Simulation summary

PBEsol gives the band of the Si-O stretch of OH bonded to Si (mixed with the motion of the slab's own bonds; the higher in wavenumber of 2 such; one mode per cell) at the reacting site before the step O-HfCl3* + H2O2 → O-HfCl2(OOH)* + HCl (earlier: HfCl4 binds at O-H and loses Cl as HCl) on α-cristobalite SiO2(101) slab bearing 4.9 single silanols (≡Si-OH) per square nanometer of surface (1.6 nm² cell) (remark: not checked against measurements) an infrared intensity I_⊥ (per cell, field perpendicular to the surface plane) of 1.5 km/mol.